Calculated properties

- the reaction CH3NC(CH2)NCH* → CH3NCCH2* + HCN* on Ru(10-11): r2SCAN+rVV10//rev-vdW-DF2 (remark: the same calculation in rev-vdW-DF2 missed its lab check) energy barrier for the surface reaction from the adsorbed initial state 0.63 eV
- reaction Ti(CH3CH(CH3)O)2(NH2)* → Ti(CH3CH(CH3)OH)(CH3CH(CH3)O)(NH)* on N/Ti-terminated TiN(100): r2SCAN+rVV10//rev-vdW-DF2 (remark: the same calculation in rev-vdW-DF2 missed its lab check) energy barrier for the surface reaction from the adsorbed initial state 1.88 eV
- the reaction C2H5* → C2H4* + H* on Si-terminated CoSi2(111): optB88-vdW//rev-vdW-DF2 (remark: the same calculation in rev-vdW-DF2 missed its lab check; the barrier may be too low, as DFT didn't follow the whole path) energy barrier for the surface reaction from the adsorbed initial state 1.40 eV
- the reaction NH3* → NH2* + H* on Mo(110) precovered with 1.1 C6H6 per nm², 1.75 nm² cell: r2SCAN+rVV10//rev-vdW-DF2 (remark: the same calculation in rev-vdW-DF2 missed its lab check on clean surfaces' barriers) energy barrier for the surface reaction from the adsorbed initial state 0.79 eV, reverse reaction barrier with respect to separately adsorbed products 1.74 eV